Simulation summary

[DFT-PBEsol] orthorhombic PdNi2AgSn2 (Cmmm): mean atomic volume = 17 Å^3/atom
[DFT-HSE06] monoclinic Ga5NSb4 (Cm) (remark: doubtful: it includes the strain energy of another functional's geometry): formation energy = -0.1 eV atom⁻¹